Compound & Space group & Theory & Result \\
\hline
SrAuP & P63/mmc & DFT-r2SCAN & atomic volume 23 Å^3/atom \\
Ge2Sb4Se3 & No. 166 & r2SCAN+D4 & net magnetization 0.0 μ_B/atom \\
GaLaCa3Sb4 & No. 12 & DFT-r2SCAN & ρ 4.84 g/cc; formation energy with respect to competing phases 52 meV/atom; atomization energy per atom 3.64 eV per atom; D(EF) 0.03 per eV per atom \\
PdCu2SrO4 & No. 40 & r2SCAN+U & ρ 6.80 g/cc; formation energy with respect to competing phases 31 meV/atom \\